Computed values

AsRh₂Si [Pmc2₁]
functional: MACE-MPA-0 (machine-learned potential)
average volume per atom: 15.1 Å³/atom

MnNa₂S₂ [Ibam]
functional: hybrid DFT (HSE06)
remark: not the ground state
magnetization M: 1.00 μ_B/atom

Ag₃Ni₂Y₃ [P-62m]
functional: DFT (LDA)
remark: doubtful: the average over energy may be far from the value at the Fermi level itself, and can even change the other way
average DOS within approximately ±0.2 eV of the Fermi level: 0.716 states/eV per atom

Ca₂CoO₃ [Immm]
functional: DFT-PBEsol
magnetization M: 0.18 μ_B/atom

Ti2ZnGa3 [Cmmm], -0.5% uniaxial strain along [100]
functional: DFT-PBEsol
average DOS within approximately ±0.2 eV of the Fermi level: 0.440 states/eV per atom
strain energy: 0.206 meV per atom
uniaxial stress (tension positive): -0.873 GPa

VNb5Sn2 [P-4m2], +0.8% biaxial strain in the (100) plane
functional: PET-OMat-S (machine-learned potential)
average volume per atom: 18.6 Å³/atom

U3O8 [P-31m]
functional: MACE-MPA-0 (machine-learned potential)
ΔH_f: -3.11 eV atom⁻¹
lab value: U3O8 (Amm2): formation enthalpy -3536 kJ/mol (298 K, combustion calorimetry)

Nb₆PbS₁₆ [Amm2]
functional: hybrid DFT (HSE06)
average DOS within approximately ±0.4 eV of the Fermi level: 0.169 states/eV per atom

Be3HgZn3Se7 [R3m]
functional: SevenNet-0 (machine-learned potential)
remark: without LO-TO splitting
highest phonon wavenumber at q = 0 (without LO–TO splitting): 516 1/cm

Sr6SnO8 [Fm-3m]
functional: N12
average volume per atom: 17.0 Å³/atom

LiNbRhGa [F-43m]
functional: hybrid DFT (HSE06)
bulk modulus K: 171 GPa

FeSi2 [Fm-3m], +1.5% biaxial strain in the (111) plane, other dimensions held
functional: vdW-DF-cx
average DOS within approximately ±0.2 eV of the Fermi level: 0.900 states/eV per atom
Fermi-surface average of v_F: 3.940 10⁵ m/s
strain energy: 6.048 meV per atom
avg. in-plane stress (+ = tension): 4.744 GPa

Ag₉Li [P4/m]
functional: SevenNet-0 (machine-learned potential)
lowest zone-center optical phonon frequency (negative if imaginary): 65.58 1/cm

C₇H₈S [P2₁], pressurized to 4 GPa
functional: SCC-DFTB+LJ (tight binding)
remark: doubtful
CBM effective mass: 4.53 m₀

Cu₄Fr₃Rb [Pmmm]
functional: r2SCAN+SOC
ΔH_f: 0.58 eV atom⁻¹

As₃SbSi₂Zn₂ [C2]
functional: DFT-PBEsol
bulk modulus K: 70 GPa